Simulation summary

DFT (PBEsol) predicts that MnIr2Al4 (R-3m) has a near-Fermi-level density of states (DOS, window half-width ≈ 0.2 eV) of 0.324 states/eV per atom, a near-E_F spin polarization of -19.34 %, a highest spin magnetic moment among all atomic sites of 2.995 μ_B and an orbital magnetic moment μ_L of the most magnetic species of 0.050 μ_B.

HSE06 hybrid DFT predicts that CoNiAg₂ (P6̄m2, No. 187) has a near-Fermi-level density of states (DOS, window half-width ≈ 0.2 eV) of 0.304 states/eV per atom, a near-E_F spin polarization of -18.80 % and a highest spin magnetic moment among all atomic sites of 1.992 μ_B.

DFT (PBEsol) gives SnSi₅C₂ (Pmm2, No. 25) (under +3.6% shear between [010] and [100]) a near-Fermi-level density of states (DOS, window half-width ≈ 0.2 eV) of 0.282 states/eV per atom, a strain energy E_s of 3.475 meV/atom and a shear component of the stress tensor of 2.181 GPa.

DFT-LDA predicts that strontium superoxide (SrO₄) (C2/c, No. 15) (under +1.2% shear between [100] and [010]) has a near-Fermi-level density of states (DOS, window half-width ≈ 0.2 eV) of 1.002 states/eV per atom, a strain energy E_s of 0.122 meV/atom and a shear component of the stress tensor of 0.317 GPa.

rev-vdW-DF2 predicts that rutile niobium(IV) oxide has a near-Fermi-level density of states (DOS, window half-width ≈ 0.2 eV) of 0.532 states/eV per atom.

DFT (PBEsol) gives NiLi₈ (I4/mmm, No. 139) a near-Fermi-level density of states (DOS, window half-width ≈ 0.2 eV) of 0.447 states/eV per atom.

DFT (PBEsol) gives HfWAg (P4/nmm) a near-Fermi-level density of states (DOS, window half-width ≈ 0.2 eV) of 0.465 states/eV per atom, a shear modulus (VRH average) of 75.19 GPa, an aggregate Young's modulus Y (VRH) of 197.6 GPa, a C11 of 281.3 GPa, a C12 of 142.1 GPa and a C13 of 137.5 GPa.

r2SCAN meta-GGA gives Cu₂SiSe₄ (I4̄2m, No. 121) a near-Fermi-level density of states (DOS, window half-width ≈ 0.2 eV) of 0.803 states/eV per atom.

SCAN gives PtPd₃P (C2/m, No. 12) ((001) in-plane biaxial strain of +2%, no out-of-plane cell relaxation) a near-Fermi-level density of states (DOS, window half-width ≈ 0.2 eV) of 0.435 states/eV per atom.

DFT (PBEsol) gives Nb₂RuPt₃Si₄ (P4̄m2, No. 115) (under an applied pressure of 15 GPa) a near-Fermi-level density of states (DOS, window half-width ≈ 0.2 eV) of 0.507 states/eV per atom.

r2SCAN meta-GGA gives Ti₃HfC₄ (Cmmm, No. 65) a near-Fermi-level density of states (DOS, window half-width ≈ 0.2 eV) of 0.129 states/eV per atom.

WC gives a 2D slab of tantalum disulphide (TaS₂) (uniaxially strained in-plane by -2.4%, normal to a shortest lattice vector) a near-Fermi-level density of states (DOS, window half-width ≈ 0.2 eV) of 0.748 states/eV per atom.